DFT results

At the r2SCAN level, Ca2In9Ga in P4/mmm, no. 123 shows a calculated Eg of 0.00 eV. According to r2SCAN+U, Fe3V2W(PO4)6 in R3, no. 146 has a calculated Eg of 0.83 eV. According to r2SCAN, Ag6Au2Al in C2/m, no. 12 has a calculated Eg of 0.00 eV. According to r2SCAN+U, Cs2ZnV3F12 in R-3m, no. 166 has a calculated Eg of 0.00 eV. According to r2SCAN, Ba2CuAl7 in P-4m2, no. 115 has a calculated Eg of 0.00 eV. According to HSE06, MgRuSn in Imma, no. 74 has a calculated Eg of 0.00 eV. At the HSE06 level, K2YNpTe4 in P2/m, no. 10 shows a calculated Eg of 1.80 eV. At the r2SCAN+U level, LiAcPuO5 in C2/c, no. 15 shows a calculated Eg of 1.46 eV. At the HSE06 level, SrTa2S6 in C2/m, no. 12 shows a calculated Eg of 1.98 eV. According to HSE06, NaSr2IrO6 in P21/c, no. 14 has a calculated Eg of 1.21 eV. At the HSE06 level, Pu3As2O2 in C2/m, no. 12 shows a calculated Eg of 0.00 eV. According to HSE06, Rb3Mn2Cl7 in I4/mmm has a calculated Eg of 5.45 eV. According to HSE06, Ba2Nd2Fe4O11 in Cmmm (remark: 4f levels left out) has a calculated Eg of 3.35 eV. According to r2SCAN+rVV10, C14H13AgBF4N5 in P-1, no. 2 has a calculated Eg of 2.14 eV. At the HSE06 level, LaVF6 in Fm-3m, no. 225 shows a calculated Eg of 3.56 eV. At the GW (G₀W₀@r2SCAN) level, BaVF6 in P-1 shows a calculated Eg of 3.85 eV. At the HSE06 level, Ca2MnRuO6 in C2/m, no. 12 shows a calculated Eg of 1.06 eV. At the HSE06 level, Cs3Ba2NpO6 in C2/m, no. 12 shows a calculated Eg of 2.72 eV. At the r2SCAN level, K4(O2)F6 in P-1, no. 2 shows a calculated Eg of 0.44 eV. According to HSE06, C22H40N2O4 in P-1 has a calculated Eg of 4.78 eV. According to HSE06, Ni2FeSnO6 in R3, no. 146 has a calculated Eg of 0.00 eV. According to HSE06, Ag2PbInCl8 in P2/m, no. 10 has a calculated Eg of 0.00 eV. According to HSE06, K3Mg2SnCl9 in P-3m1 has a calculated Eg of 4.19 eV. According to r2SCAN, KUSbO6 in Ima2 has a calculated Eg of 2.05 eV.